First-principles data

lone Fe ad-atom directly on MgO(100), with no layer in between
functional: transition-state theory on HSE06//r2SCAN+rVV10 with r2SCAN+rVV10's prefactor
remark: the same calculation in r2SCAN+rVV10 missed its lab check on barriers
hopping rate per path in the easiest direction at 25 °C: 0.013 s⁻¹
hopping rate per path in the easiest direction at 100 °C: 9.2 s⁻¹
hopping rate per path in the easiest direction at 250 °C: 16000 s⁻¹
hopping rate per path in the easiest direction at 400 °C: 1e+06 s⁻¹

the reaction HI* → H* + I* on Ir(111) precovered with 1.9 (Cp) per nm², 1.61 nm² cell
functional: rev-vdW-DF2
remark: the layer has a lower arrangement that the search missed; counts from the reactant's rearranged layer; the top may be too high, as its layer is in a higher form than the reactant's; the saddle is mainly another motion than the bond's breaking
I–H distance in the transition state, breaking bond: 1.69 Å
magnitude of the TS imaginary frequency with the slab atoms held fixed: 224 cm-1
Bader charge on the adsorbate in the transition state (net): 0.15 e
ZPE correction to the forward barrier: -0.02 eV

the reaction CH4* → CH3* + H* on Al/Co-terminated CoAl(110) precovered with 4.4 AlCl per nm², 0.91 nm² cell
functional: rev-vdW-DF2
C–H distance in the transition state, breaking bond: 1.50 Å
magnitude of the TS imaginary frequency with the slab atoms held fixed: 983 cm-1
Bader charge on the adsorbate in the transition state (net): -0.21 e
ZPE correction to the forward barrier: -0.12 eV

Si-I, As–As defect pair (As_Si–As_Si), M_tot = 1 μ_B at q = +1, M_tot = 0 μ_B at q = 0
functional: r2SCAN + one-dimensional multiphonon theory with HSE06 coupling
remark: it has rearranged away from the named sites; the pair isn't bound at some charges; one vibration describes it poorly; such values missed their lab check badly, and real capture can be far faster
direct non-radiative multiphonon capture cross-section for holes at room temperature, defect initially in charge state 0: 9.3e-16 cm²

am-HfO₂ with a surface F concentration of 6.7 at./nm², C atom (bonded to 3 H and In, and to Hf of the surface) of intact adsorbed InMe3, coverage 0.84 × 10¹⁴ cm⁻²
functional: PBEsol ΔSCF on r2SCAN+rVV10 geometries
remark: its lab check passed, but had no case like this; one small patch, and a learned potential made the glass; the surface is metastable, as it has a lower form
BE(C 1s) relative to E_vac of the surface prior to adsorption (single-line experimental calibration): 289.27 eV

amorphous In-Ga-Zn-O (In:Ga:Zn = 1:4:1), O atom (neighbours Ga at 1.82 Å (which has 4 O), Ga at 1.87 Å (5 O), Ga at 2.03 Å (5 O); 2.81 Å from the defect) at an O vacancy (charge 0; the missing O was bonded to 1 In and 2 Ga; nearest metals Ga at 1.8 Å, In at 1.8 Å, Ga at 2.6 Å, Ga at 3.3 Å and Ga at 3.3 Å), spectrum broadened by 1 eV, photon energies calibrated using the experimental ZnO peak
functional: LAK with a full core hole on r2SCAN geometries
remark: such values missed their lab check; a learned potential made the glass
onset energy of the oxygen K-edge NEXAFS spectrum at the 0.25 Mb level: 532.50 eV
O K-edge XAS centroid (528–548 eV): 538.83 eV
O K-edge XAS peak position (1st of 4 peaks): 535.4 eV
photon energy of O K-edge absorption peak 2 of 4: 538.2 eV
position of the 3rd of 4 oxygen K-edge X-ray absorption peaks: 540.7 eV
oxygen K-edge absorption peak energy (4th of 4 peaks): 545.9 eV

clean AlN(0001̄) surface with aluminum adatoms in a (2×2) arrangement, neutral As atom on N's site, slab model with a 1.00 nm² lateral cell
functional: HSE06-D3(BJ)//r2SCAN+rVV10
remark: r2SCAN+rVV10 missed its lab check
surface segregation energy from the fifth atomic layer to an adatom-bearing site (negative if favourable): -3.31 eV
segregation energy from the fifth atomic layer to a threefold site in the top atomic layer (negative if favorable): -2.54 eV
ΔE_seg from the 5th to the 3rd atomic layer (negative favours segregation): -1.83 eV

polar o-phase (Pca21) Hf₀.₅Zr₀.₅O₂ (111) layer between two grounded Ir (111) contacts, 6 cation planes thick, ordered alloy, fcc Ir strained to fit the film, abrupt single-domain model, polarization counted from cubic fluorite, polarized from bottom to top, with one O vacancy just under cation plane 6 from the bottom (by its place in the cubic fluorite), on a site that is threefold in the bulk, one per 45 Å², neutral cell
functional: r2SCAN+rVV10
remark: not checked against measurements; the vacancy moved to another sort of site, and these values are for that one
shortest vacancy–Zr distance after geometry optimization: 2.10 Å
shortest vacancy–O distance after geometry optimization: 2.18 Å
shortest vacancy–Ir distance after geometry optimization: 1.85 Å
shortest vacancy–Hf distance after geometry optimization: 1.98 Å

amorphous In-Ga-Zn oxide (In:Ga:Zn = 3:2:1), In atom (with a share of the trapped electrons; neighbours O at 2.11, 2.12, 2.21, 2.48 and 2.48 Å; nearest metal In at 3.02 Å; 4.49 Å from the defect) at an O vacancy holding one H (charge -1; as H on metal; the missing O was bonded to 2 In, 1 Ga and 1 Zn; nearest metals Zn at 1.8 Å, Ga at 2.0 Å, In at 2.2 Å, In at 2.6 Å and In at 3.3 Å)
functional: r²SCAN
remark: not checked against measurements; a learned potential made the glass; it may ionize in a larger cell; metals trap two of the electrons, and in HSE06 such forms are almost never as stable as charge +1; includes a lasting rearrangement of the glass; without the cell's charged background, about 0.2 eV higher per unit of positive charge; with the core hole its sign may differ
initial-state indium 1s core-electron binding energy minus its mean value in the film without defects: 0.11 eV
initial-state In 1s core-level shift (CLS) from the same atom's binding energy in the pristine structure: 0.44 eV

Ni₂Al₃ (P3̄m1, No. 164), interstitial C (Cᵢ), most stable configuration, C chemical potential from CH₄ (reactant) and H₂ (product)
functional: PBEsol on rescaled r2SCAN geometries
remark: not checked against measurements
solution energy E_sol excluding zero-point energy: 4.17 eV
solution energy including r2SCAN zero-point energy: 3.63 eV

Sn-substituted HfO₂ (monoclinic, P21/c) with a Sn cation fraction of 6.25%, εxx = εyy = 0% referred to the polar phase's (001) plane, this phase's own lowest-energy orientation, one SQS realization, Hf₃₀Sn₂O₆₄
functional: DFT-LDA
remark: not checked against measurements
one third of the trace of the static dielectric tensor at fixed strain: 17.3
out-of-plane static dielectric constant (constant strain, long axis parallel to the film normal, twofold axis perpendicular to it): 14.5
average high-frequency dielectric constant ε∞: 5.01
lowest principal clamped static permittivity ε^S: 14.2
intermediate principal clamped static permittivity ε^S: 18.4
largest eigenvalue of the static dielectric tensor at fixed strain: 19.4

gallium zinc oxide (amorphous, 2 Ga per 1 Zn), Ga atom (bonded to 5 O; 3.87 Å from the defect) at an O vacancy with one H 3.5 Å away (charge -1; as H on metal; the missing O was bonded to 2 Ga and 1 Zn; the metals nearest to the vacant site are Ga at 1.3 Å, Ga at 1.8 Å, Zn at 2.1 Å, Ga at 3.2 Å and Ga at 3.5 Å)
functional: LAK on r2SCAN geometries
remark: such values missed their lab check; a learned potential made the glass; metals trap two of the electrons
⁷¹Ga quadrupole coupling C_Q (eQV_zz/h): 20.7 MHz

O vacancy near the amorphous SiO₂/β-Ga₂O₃(2̄01) interface, 5.1 Å into the amorphous SiO2 from interface 1, total charge 0, reaction: Si-Si + H2O → Si-OH + H-Si
functional: r2SCAN+rVV10 + transition-state theory with a kT/h prefactor
remark: one path at one site in one model; an end point may not be fully relaxed; not checked against measurements
log₁₀ of the forward reaction rate (s⁻¹) including zero-point energy at 125 °C: -1.5
log₁₀ of the forward reaction rate (s⁻¹) including zero-point energy at 400 °C: 4.6

O_i in amorphous Ga₂O₃, where, in charge state 0, a peroxide bond joins an O with 1.97 and 1.98 Å bonds to Ga and an O with 1.94 and 1.95 Å bonds to Ga, EF at the conduction band bottom, referenced to half the energy of O₂
functional: HISS
remark: a learned potential made the glass; not checked against measurements, and a related check on crystals missed; one site in one model; includes a lasting rearrangement of the glass
formation energy of the defect in the -2 charge state: -3.26 eV

Al₄Sb₃As (P4̄3m, No. 215), H substituting for Sb (H_Sb), ordered alloy
functional: G0W0@r2SCAN + r2SCAN+rVV10 relaxation energies
remark: spin-orbit coupling matters here, and is left out; a charge may not be stable; not converged with the cell's size; not checked against measurements
acceptor level (-/0) above Ev: 1.45 eV
double acceptor level (2-/-) above Ev: 1.30 eV

reaction Ni(tmeda)Cl2* + SiI3* → Ni(tmeda)Cl* + SiClI3* on Ni/Si-terminated NiSi(010) (axes b < a < c), tmeda: tetramethylethylenediamine
functional: harmonic transition-state theory on r2SCAN+rVV10//rev-vdW-DF2
remark: the same calculation in rev-vdW-DF2 missed its lab check on barriers; an adsorbate has partly split; the surface itself rearranges; a reactant or product has no intact minimum; further bonds break past the saddle
base-10 logarithm of the per-site forward rate constant in s⁻¹ at 200 °C and unit coverages: 9.4
base-10 logarithm of the per-site forward rate constant in s⁻¹ at 300 °C and unit coverages: 9.9
base-10 logarithm of the per-site forward rate constant in s⁻¹ at 400 °C and unit coverages: 10.2